Simulation summary

a-SiO2 with a surface OH coverage of 4.1 per nm², reaction O-H* + Ru(dmbd)(CO)3 → O-Ru(CO)3(dmbd·H)* (Ru(dmbd)(CO)3 = tricarbonyl(2,3-dimethylbutadiene)ruthenium) at a full inhibitor layer of bis(dimethylamino)dimethylsilane (bound by SiMe2(NMe2)2 + H* → SiC4H12N* + C2H7N; 2.1 per nm²), 1.45 nm² supercell; r2SCAN+rVV10 (remark: one patch of a glass that a learned potential made; the slab has a lower form); Bader partial charge on the reacting O atom in the transition-state structure: -1.45 e; Bader partial charge on the reacting H atom in the transition-state structure: 0.47 e; Bader partial charge on the reacting Ru atom in the transition-state structure: 1.07 e; Bader partial charge on the reacting C atom in the transition-state structure: -0.36 e